Calculated properties

Q: What does HISS give for AgCoPd2As2 (P-4m2) (remark: doubtful)?
A: The volume is 16.3 Å³/atom.

Task: estimate the hybrid DFT (HSE06) result for Cs2PdBr3Cl (Amm2) (remark: without LO-TO splitting).
Answer: top optical phonon 296 cm-1

Q: What does DFT (r2SCAN) give for Zr3MoN4 (Pmm2)?
A: The volume is 11.5 Å³/atom.

Q: What does hybrid DFT (HSE06) give for Cu4Zr2Se3S3 (Cm)?
A: The theoretical band gap is 1.37 eV.

Task: estimate the AM05 result for Zr4TiNb3Ge4 (I-42m).
Answer: energy of formation -0.76 eV/atom

Task: estimate the r²SCAN+SOC result for TaRu5Si4 (P4/mmm).
Answer: density of states within about 0.2 eV of the Fermi level 0.348 states/eV per atom

Task: estimate the DFT (r2SCAN) result for Cs2HgClBr3 (Immm) (+0.5% biaxial strain in the (100) plane).
Answer: volume 39.1 Å³/atom

Task: estimate the TASK result for KNaIn2IBr3 (Pm).
Answer: theoretical band gap 4.15 eV

Q: What does hybrid DFT (HSE06) give for Ta2B (R3m) (in the unit cell of Zr2B)?
A: The theoretical band gap is 0.00 eV.
Measurements on unstrained Ta2B (C16 (Al2Cu type), I4/mcm) find a band gap of 0 eV (a metal, no gap).

Q: What does BLYP give for cubic LaFeO3 (Pm-3m)?
A: The density of states within about 0.2 eV of the Fermi level is 0.481 states/eV per atom, the spin polarisation near the Fermi level is -55.49 % and the largest spin moment on one atom is 2.792 μB.
In experiments on LaFeO3 (Pnma), the ordered moment is 4.6 μB (for Fe).

Q: What does DFT (r2SCAN) give for MgHgTe2 (R3m) (in the unit cell of MgCdTe2)?
A: The mean distance to the nearest neighbour is 2.808 Å and the mean distance from the Hg site to its 4 nearest neighbours is 2.841 Å.

Task: estimate the PET-OMat-S (machine-learned potential) result for YCu2GeP (I4mm).
Answer: volume 16.1 Å³/atom